Calculated properties

tetragonal Zn2VHf (space group P4/nmm, #129) / r2SCAN / net magnetic moment μ: 0.23 μB per atom